Computed values

According to r2SCAN+rVV10, tetragonal Zn₂PI (space group I-42d) has an orientation-averaged dn/dp of 10.03 10⁻³ per GPa, a maximum stress-optic constant C of 30.1 per TPa, a maximum acousto-optical figure of merit n⁶p²/(ρv³) for longitudinal sound waves of 11.79 10⁻¹⁵ s³/kg and a highest value of the Brillouin figure n⁷p²/(ρv) of 407.2 10⁻⁹ m² s/kg.
According to DFT (PBEsol), tetragonal CuBeSe₂ (space group I-42d) has a mass density of 5.24 g/cc, a formation energy with respect to competing phases of 72 meV atom⁻¹ and a total density of states (TDOS) at EF of 0.77 per eV per atom.
At the HSE06 hybrid DFT level, orthorhombic BeSiN2 (space group Pna21) shows a highest zone-centre vibrational wavenumber from HSE06, excluding the LO shift of 963 cm⁻¹, a maximum IR mode intensity calculated with HSE06 of 735 km/mol per formula unit, a total IR intensity per unit volume (HSE06) of 138.35 km/mol per Å³, a fraction of the total IR intensity in the strongest line (HSE06) of 16 % and a wavenumber of the most intense infrared band calculated with HSE06 of 792 cm⁻¹.
According to r2SCAN meta-GGA, orthorhombic CaNbO₂F (space group Ama2) has an E_f of -3.23 eV per atom.
At the HSE06 hybrid DFT level, YSc2N3 (space group P-3m1) shows an E_f of -1.93 eV per atom.
At the r2SCAN meta-GGA level, triclinic La₃Ga₂AlCr₂O₁₂ (space group P1) shows an atomic volume of 11.2 A^3/atom.
According to r2SCAN+rVV10, tetragonal CdScTe (space group P4/nmm) has a charge-current spin polarization Pj (majority spin positive) of 0.00 %, an rms Fermi velocity of 5.07 10⁵ m/s, a lowest intraband plasma frequency over all polarization directions of 3.81 eV, a ρλ product of 14.4 10⁻¹⁶ Ω m², a ρ × λ (best axis) of 13.7 10⁻¹⁶ Ω m² and a (ρλ)_max (worst axis) of 16.1 10⁻¹⁶ Ω m².
According to r2SCAN meta-GGA, SrIr2P2 (space group P3221) has an E_f of -1.04 eV per atom.
At the a fit to the RPA's screening (on r2SCAN's bands) level, monoclinic RbY₂BiAl₂Ti₂O₁₂ (space group Cm) shows an inverse screening length of 1.44 Å⁻¹.
According to phonons alone in PBEsol, with the spins held in order, at 300 K, orthorhombic Co₃B (space group Cmcm) has an intrinsic (phonon-limited) resistivity ρ at room temperature of 12.48 uOhm cm and a phonon-limited electron mean free path at room temperature of 11.1 nm. As measured, Co3B (Pnma) has a resistivity of 28 μΩ cm (298 K).
According to r2SCAN+rVV10, the (110) surface plane of monoclinic Ag₂SiTe₃ (space group Cc) (remark: may be polar) has a surface energy per unit area of 0.37 J/m2.
At the r2SCAN meta-GGA level, orthorhombic Ag₂Mg₄ScAlS₈ (space group Cmmm) shows an E_f of -1.37 eV per atom.
According to r2SCAN+rVV10, trigonal Hg₂AsF₆ (space group P321) has a mass density of 5.79 g/cc, a formation energy with respect to competing phases of 55 meV atom⁻¹ and a cohesion energy of 2.97 eV per atom.
At the r2SCAN+rVV10 level, cubic MnPo (space group F-43m) shows a net spin moment of 0.00 μB per atom.
At the r2SCAN meta-GGA level, hexagonal MgHf₂N₃ (space group P6₃/mmc) shows a net spin moment of 0.00 μB per atom.
According to r2SCAN meta-GGA, rhombohedral La₃Cu₃BiSb₃ (space group R3m) has an atomic volume of 26.5 A^3/atom.
At the r2SCAN meta-GGA level, cubic Sr₂AlVO₆ (space group Fm-3m) shows a compression modulus of 191 GPa.
At the r2SCAN meta-GGA level, cubic TaVIr₆ (space group Fm-3m) shows an atomic volume of 14.3 A^3/atom.
At the r2SCAN, with independent particles level, cubic PaPtGa (space group F-43m) shows a k_film(365 nm) of 1.37 and a refractive index n of the film at 365 nm of 3.82.
According to r2SCAN meta-GGA, cubic Zr₅Fe₂₄ (space group I-43m) has a maximum local magnetic moment of 2.84 μ_B, a magnetization of 1.70 T, an abs(P(EF)) of 32 % and an energy advantage of parallel spin alignment over the best alternative arrangement of 190 meV per magnetic atom.
According to r2SCAN+D4, tetragonal VO₂ (space group P4/nmm) has a modulus of elasticity in shear of 57 GPa and a Young's modulus (Y) of 147 GPa.
At the r2SCAN+rVV10 level, monoclinic BaSe₂ (space group C2/c) (temperature: 300) shows a lattice contribution to the thermal conductivity at room temperature, maximized over direction (Boltzmann equation, r2SCAN functional) of 2.27 W/(m K), an isotope-pure κph at room temperature, averaged over directions (BTE, r2SCAN) of 1.93 W/(m K), a relative weight of four-phonon processes in the scattering of heat-conducting phonons at room temperature (r2SCAN Boltzmann transport) of 11.3 %, a phonon mean free path at which the normalized cumulative κL reaches 0.5 (BTE with r2SCAN, T = 300 K) of 12.9 nm, a lattice contribution to the thermal conductivity along a at room temperature (Boltzmann transport, r2SCAN functional) of 1.97 W/(m K) and a κph(300 K) parallel to b from the Peierls–Boltzmann equation at the r²SCAN level of 1.50 W/(m K).
At the r2SCAN meta-GGA level, the (02-21) surface of TiW3 (space group R-3m) shows a surface energy per unit area of 3.36 J/m2.
According to r2SCAN meta-GGA, monoclinic MgCd₂ZnSb₄ (space group Pc) has a net spin moment of 0.00 μB per atom.